{"compound": "Er11In6Ge4", "space_group": "I4/mmm, no. 139", "method": "DFT-r2SCAN", "PDOS(EF) of erbium 5d orbitals per eV per atom of Er": 0.43, "PDOS(EF) of indium 5s orbitals per eV per atom of In": 0.019, "PDOS(EF) of indium 5p orbitals per eV per atom of In": 0.38, "PDOS(EF) of germanium 4s orbitals per eV per atom of Ge": 0.003, "PDOS(EF) of germanium 4p orbitals per eV per atom of Ge": 0.13}
{"compound": "Ba2CaPd4Sb3", "space_group": "P-4m2", "method": "r²SCAN+rVV10", "PDOS(EF) of barium 5d orbitals per eV per atom of Ba": 0.51, "PDOS(EF) of calcium 3d orbitals per eV per atom of Ca": 0.21, "PDOS(EF) of palladium 4d orbitals per eV per atom of Pd": 0.31, "PDOS(EF) of antimony 5s orbitals per eV per atom of Sb": 0.035, "PDOS(EF) of antimony 5p orbitals per eV per atom of Sb": 0.55}
{"compound": "CrP4O12", "space_group": "C2/c", "method": "r²SCAN+U", "PDOS(EF) of chromium 3d orbitals per eV per atom of Cr": 0.40, "PDOS(EF) of phosphorus 3p orbitals per eV per atom of P": 0.007, "PDOS(EF) of oxygen 2p orbitals per eV per atom of O": 0.068}
{"compound": "Ti6Sb2P", "space_group": "P-62m, no. 189", "method": "DFT-r2SCAN", "PDOS(EF) of titanium 3d orbitals per eV per atom of Ti": 1.22, "PDOS(EF) of antimony 5s orbitals per eV per atom of Sb": 0.011, "PDOS(EF) of antimony 5p orbitals per eV per atom of Sb": 0.097, "PDOS(EF) of phosphorus 3p orbitals per eV per atom of P": 0.080}
{"compound": "CeYS2F2", "space_group": "P4mm, no. 99", "method": "DFT-r2SCAN", "PDOS(EF) of cerium 5d orbitals per eV per atom of Ce": 0.005, "PDOS(EF) of cerium 4f orbitals per eV per atom of Ce": 0.079, "PDOS(EF) of yttrium 4d orbitals per eV per atom of Y": 0.002, "PDOS(EF) of sulfur 3p orbitals per eV per atom of S": 0.001, "PDOS(EF) of fluorine 2p orbitals per eV per atom of F": 0.00}
{"compound": "ScNiSn", "space_group": "P-62m", "method": "DFT-r2SCAN", "PDOS(EF) of scandium 3d orbitals per eV per atom of Sc": 0.30, "PDOS(EF) of nickel 3d orbitals per eV per atom of Ni": 0.25, "PDOS(EF) of tin 5s orbitals per eV per atom of Sn": 0.028, "PDOS(EF) of tin 5p orbitals per eV per atom of Sn": 0.15}
{"compound": "Mg2Ni7", "space_group": "C2/m", "method": "DFT-r2SCAN", "PDOS(EF) of nickel 3d orbitals per eV per atom of Ni": 0.86}
{"compound": "ScZr3C2S2", "space_group": "P3m1, no. 156", "method": "DFT-r2SCAN", "PDOS(EF) of scandium 3d orbitals per eV per atom of Sc": 0.59, "PDOS(EF) of zirconium 4d orbitals per eV per atom of Zr": 0.68, "PDOS(EF) of carbon 2p orbitals per eV per atom of C": 0.075, "PDOS(EF) of sulfur 3p orbitals per eV per atom of S": 0.052}
{"compound": "Ti3Pt4", "space_group": "R-3, no. 148", "method": "DFT-r2SCAN", "PDOS(EF) of titanium 3d orbitals per eV per atom of Ti": 0.94, "PDOS(EF) of platinum 5d orbitals per eV per atom of Pt": 0.21}
{"compound": "La6MgCo2", "space_group": "C2/m, no. 12", "method": "DFT-r2SCAN", "PDOS(EF) of lanthanum 5d orbitals per eV per atom of La": 0.74, "PDOS(EF) of lanthanum 4f orbitals per eV per atom of La": 0.085, "PDOS(EF) of cobalt 3d orbitals per eV per atom of Co": 0.49}
{"compound": "CaNiSi", "space_group": "P21/c", "method": "DFT-r2SCAN", "PDOS(EF) of calcium 3d orbitals per eV per atom of Ca": 0.19, "PDOS(EF) of nickel 3d orbitals per eV per atom of Ni": 0.26, "PDOS(EF) of silicon 3p orbitals per eV per atom of Si": 0.29}
{"compound": "AgBiO(AsO4)", "space_group": "C2/c, no. 15", "method": "DFT-r2SCAN", "PDOS(EF) of silver 4d orbitals per eV per atom of Ag": 0.32, "PDOS(EF) of bismuth 6s orbitals per eV per atom of Bi": 0.19, "PDOS(EF) of bismuth 6p orbitals per eV per atom of Bi": 0.025, "PDOS(EF) of arsenic 4s orbitals per eV per atom of As": 0.004, "PDOS(EF) of arsenic 4p orbitals per eV per atom of As": 0.011, "PDOS(EF) of oxygen 2p orbitals per eV per atom of O": 0.14}